Simulation summary

compound	system	method	remark	result
solid C8H20Sb2 (SMILES C[CH2][Sb]([CH2]C)[Sb]([CH2]C)[CH2]C)	molecular crystal, space group P21/c, Z = 4 in the primitive cell	r²SCAN-D4//rev-vdW-DF2	the same calculation in rev-vdW-DF2 missed its lab check on differences between like compounds; melting and decomposition are ignored; the crystal's bond lengths may be wrong, to judge by measurements; the crystal's vibrations may need more k-points; the crystal's structure is less sure, from a coarse mesh	log10 of the vapor pressure in Pa (25 °C) -1.2; log10 of the vapor pressure in Pa (100 °C) 2.3; log10 of the vapor pressure in Pa (150 °C) 3.9; log10 of the vapor pressure in Pa (200 °C) 5.1; sublimation temperature at a vapor pressure of 1 Torr 369 K
solid Ti(C6H10NO2)2(OtBu)2 (C6H10NO2 has SMILES CC([O-])=CC(=O)N(C)C)	molecular crystal, space group C2/c, 2 formula units per primitive cell	PBE0-D4//rev-vdW-DF2	the same calculation in rev-vdW-DF2 missed its lab check on differences between like compounds; melting and decomposition are ignored; this method overstates metal-organics' vapor pressures, on average over tenfold	log10 of the vapor pressure in Pa (25 °C) -1.6; log10 of the vapor pressure in Pa (100 °C) 2.8; log10 of the vapor pressure in Pa (150 °C) 4.9; log10 of the vapor pressure in Pa (200 °C) 6.5; sublimation temperature at a vapor pressure of 1 Torr 359 K
solid Ni(C12H28NP2Se)2 (C12H28NP2Se has SMILES CC(C)P(N=P([Se-])(C(C)C)C(C)C)C(C)C)	molecular crystal, space group P21/c, Z = 2 in the primitive cell	r²SCAN+rVV10//rev-vdW-DF2	the same calculation in rev-vdW-DF2 missed its lab check on differences between like compounds; melting and decomposition are ignored	log10 of the vapor pressure in Pa (275 °C) 0.9
solid Os(C8H10O)(acac)2 (C8H10O has SMILES C1=CC2CC=CC(C1)O2)	hypothetical P-1 molecular crystal with 2 formula units in the primitive cell, packing taken from the Ru analog	r²SCAN-D4//rev-vdW-DF2	the same calculation in rev-vdW-DF2 missed its lab check on differences between like compounds; melting and decomposition are ignored; this method overstates metal-organics' vapor pressures, on average over tenfold	log10 of the vapor pressure in Pa (25 °C) -4.1; log10 of the vapor pressure in Pa (125 °C) 1.5; log10 of the vapor pressure in Pa (175 °C) 3.4; log10 of the vapor pressure in Pa (225 °C) 4.8; sublimation temperature at a vapor pressure of 1 Torr 413 K
solid Mn2(C4H14NSi2)4 (C4H14NSi2 has SMILES C[SiH](C)[N-][SiH](C)C)	molecular crystal, space group P-1, 1 formula unit per primitive cell	PBE0-D4//rev-vdW-DF2	the same calculation in rev-vdW-DF2 missed its lab check on differences between like compounds; melting and decomposition are ignored; this method overstates metal-organics' vapor pressures, on average over tenfold; the crystal's bond lengths may be wrong, to judge by measurements; a very soft mode may overstate the entropy and pressure	log10 of the vapor pressure in Pa (25 °C) -5.6; log10 of the vapor pressure in Pa (150 °C) 2.0; log10 of the vapor pressure in Pa (200 °C) 3.9; log10 of the vapor pressure in Pa (250 °C) 5.5; sublimation temperature at a vapor pressure of 1 Torr 425 K
V(C5H5)2F crystal	molecular crystal, space group P2/c, Z = 4 in the primitive cell	PBE0-D4//rev-vdW-DF2	the same calculation in rev-vdW-DF2 missed its lab check on differences between like compounds; melting and decomposition are ignored; this method overstates metal-organics' vapor pressures, on average over tenfold	log10 of the vapor pressure in Pa (25 °C) -0.5; log10 of the vapor pressure in Pa (50 °C) 0.8; log10 of the vapor pressure in Pa (100 °C) 2.8; log10 of the vapor pressure in Pa (150 °C) 4.3; sublimation temperature at a vapor pressure of 1 Torr 355 K
solid Ba(C11H21N2)2 (C11H21N2 has SMILES CC(=CC(C)=NC(C)C)[N-]C(C)C)	hypothetical C2/c molecular crystal with 2 formula units in the primitive cell, packing taken from the Sr analog	r²SCAN-D4//rev-vdW-DF2	the same calculation in rev-vdW-DF2 missed its lab check on differences between like compounds; melting and decomposition are ignored; this method overstates metal-organics' vapor pressures, on average over tenfold; a very soft mode may overstate the entropy and pressure	log10 of the vapor pressure in Pa (25 °C) -2.9; log10 of the vapor pressure in Pa (125 °C) 2.8; log10 of the vapor pressure in Pa (175 °C) 4.6; log10 of the vapor pressure in Pa (225 °C) 6.1; sublimation temperature at a vapor pressure of 1 Torr 384 K
solid Zn2(C6H12NS2)4 (C6H12NS2 has SMILES CCN(C(=S)[S-])C(C)C)	molecular crystal, space group P21/c, Z = 2 in the primitive cell	rev-vdW-DF2	this method missed its lab check on differences between like compounds; melting and decomposition are ignored; this method overstates metal-organics' vapor pressures, on average over tenfold; this functional's sublimation energies depend on the pseudopotentials	log10 of the vapor pressure in Pa (200 °C) 0.8; log10 of the vapor pressure in Pa (250 °C) 2.5; log10 of the vapor pressure in Pa (300 °C) 3.9
solid Fe(C9H11O)(C5H5) (C9H11O has SMILES CCCC([O-])=C1C=CC=C1)	molecular P212121 phase with a 4-formula-unit primitive cell	r²SCAN-D4//rev-vdW-DF2	the same calculation in rev-vdW-DF2 missed its lab check on differences between like compounds; melting and decomposition are ignored; this method overstates metal-organics' vapor pressures, on average over tenfold	log10 of the vapor pressure in Pa (25 °C) -0.7; log10 of the vapor pressure in Pa (75 °C) 1.8; log10 of the vapor pressure in Pa (125 °C) 3.6; log10 of the vapor pressure in Pa (175 °C) 5.1; sublimation temperature at a vapor pressure of 1 Torr 356 K
solid Mn(C5H5)(C3H2F2)(CO)2 (C3H2F2 has SMILES C=C=C(F)F)	molecular crystal, space group P-1, Z = 2 in the primitive cell	r²SCAN+rVV10//rev-vdW-DF2	the same calculation in rev-vdW-DF2 missed its lab check on differences between like compounds; melting and decomposition are ignored	log10 of the vapor pressure in Pa (0 °C) -2.6; log10 of the vapor pressure in Pa (25 °C) -1.0; log10 of the vapor pressure in Pa (50 °C) 0.3; log10 of the vapor pressure in Pa (100 °C) 2.4; sublimation temperature at a vapor pressure of 1 Torr 367 K
solid Tl(diglyme)(hfac)	molecular crystal in the Pnma structure, primitive cell containing 4 formula units	r²SCAN-D4//rev-vdW-DF2	the same calculation in rev-vdW-DF2 missed its lab check on differences between like compounds; melting and decomposition are ignored; this method overstates metal-organics' vapor pressures, on average over tenfold; a very soft mode may overstate the entropy and pressure	log10 of the vapor pressure in Pa (25 °C) -2.9; log10 of the vapor pressure in Pa (75 °C) 0.1; log10 of the vapor pressure in Pa (125 °C) 2.2; log10 of the vapor pressure in Pa (175 °C) 3.9; sublimation temperature at a vapor pressure of 1 Torr 396 K
solid Co(C8H12)(C9H7) (C8H12 has SMILES CC1=C(C)C(C)=C1C, C9H7 has SMILES c1cc[c-]2cccc2c1)	molecular P21 phase with a 2-formula-unit primitive cell	r²SCAN-D4//rev-vdW-DF2	the same calculation in rev-vdW-DF2 missed its lab check on differences between like compounds; melting and decomposition are ignored; this method overstates metal-organics' vapor pressures, on average over tenfold; a very soft mode may overstate the entropy and pressure	log10 of the vapor pressure in Pa (25 °C) 0.8
solid Cu(C11H19O2)(C8H18Si2) (C11H19O2 has SMILES CC(C)CC(=O)C=C([O-])C(C)(C)C, C8H18Si2 has SMILES C[Si](C)(C)C#C[Si](C)(C)C)	molecular crystal, space group P21/c, Z = 4 in the primitive cell	r²SCAN-D4//rev-vdW-DF2	the same calculation in rev-vdW-DF2 missed its lab check on differences between like compounds; melting and decomposition are ignored; this method overstates metal-organics' vapor pressures, on average over tenfold; a very soft mode may overstate the entropy and pressure	log10 of the vapor pressure in Pa (25 °C) -1.5; log10 of the vapor pressure in Pa (75 °C) 1.6
solid Ag2(C10H19N2)2 (C10H19N2 has SMILES CC(C)(C)N=C1CCC(C)(C)[N-]1)	molecular crystal, space group P21/c, 2 formula units per primitive cell	r²SCAN+rVV10//rev-vdW-DF2	the same calculation in rev-vdW-DF2 missed its lab check on differences between like compounds; melting and decomposition are ignored; a very soft mode may overstate the entropy and pressure	log10 of the vapor pressure in Pa (25 °C) -11.3; log10 of the vapor pressure in Pa (200 °C) -0.6; log10 of the vapor pressure in Pa (250 °C) 1.1; log10 of the vapor pressure in Pa (300 °C) 2.5; sublimation temperature at a vapor pressure of 1 Torr 558 K
solid Sc(hfac)3	molecular crystal, space group P-3, 6 formula units per primitive cell, hypothetical packing copied from the Mo analogue	rev-vdW-DF2	this method missed its lab check on differences between like compounds; melting and decomposition are ignored; this method overstates metal-organics' vapor pressures, on average over tenfold; a very soft mode may overstate the entropy and pressure; this functional's sublimation energies depend on the pseudopotentials	log10 of the vapor pressure in Pa (0 °C) -0.9
solid Hf(C6H10NO)2(NEt2)2 (C6H10NO has SMILES CN=C(C)C=C(C)[O-])	hypothetical C2/c molecular crystal with 2 formula units in the primitive cell, packing taken from the Zr analog	PBE0-D4//rev-vdW-DF2	the same calculation in rev-vdW-DF2 missed its lab check on differences between like compounds; melting and decomposition are ignored; this method overstates metal-organics' vapor pressures, on average over tenfold	log10 of the vapor pressure in Pa (25 °C) -0.5; log10 of the vapor pressure in Pa (100 °C) 3.3; log10 of the vapor pressure in Pa (150 °C) 5.1; log10 of the vapor pressure in Pa (200 °C) 6.5; sublimation temperature at a vapor pressure of 1 Torr 345 K
solid C10H20ClN2Sb (SMILES CC(C)(C)[N]1C=C[N](C(C)(C)C)[Sb]1[Cl])	molecular crystal, space group Pbca, Z = 8	PBE0-D4//rev-vdW-DF2	the same calculation in rev-vdW-DF2 missed its lab check on differences between like compounds; melting and decomposition are ignored; the crystal's bond lengths may be wrong, to judge by measurements; the molecule's bonding changes as it leaves the crystal	log10 of the vapor pressure in Pa (25 °C) -0.8; log10 of the vapor pressure in Pa (100 °C) 2.6; log10 of the vapor pressure in Pa (150 °C) 4.2; log10 of the vapor pressure in Pa (200 °C) 5.4; sublimation temperature at a vapor pressure of 1 Torr 361 K
Cr(CH3COCHCOCH3)3 in solid form	molecular crystal, space group P21/c, Z = 4 in the primitive cell	r²SCAN-D4//rev-vdW-DF2	the same calculation in rev-vdW-DF2 missed its lab check on differences between like compounds; melting and decomposition are ignored; this method overstates metal-organics' vapor pressures, on average over tenfold	log10 of the vapor pressure in Pa (100 °C) 1.3; log10 of the vapor pressure in Pa (150 °C) 3.4; log10 of the vapor pressure in Pa (200 °C) 5.1
solid Fe(C10H12O)(CO)3 (C10H12O has SMILES CC(=O)C=CC1=CCCC=C1)	molecular crystal, space group P21/c, Z = 4 in the primitive cell	rev-vdW-DF2	this method missed its lab check on differences between like compounds; melting and decomposition are ignored; this method overstates metal-organics' vapor pressures, on average over tenfold; this functional's sublimation energies depend on the pseudopotentials	log10 of the vapor pressure in Pa (25 °C) -2.4; log10 of the vapor pressure in Pa (75 °C) 0.4; log10 of the vapor pressure in Pa (125 °C) 2.5; log10 of the vapor pressure in Pa (175 °C) 4.1; sublimation temperature at a vapor pressure of 1 Torr 388 K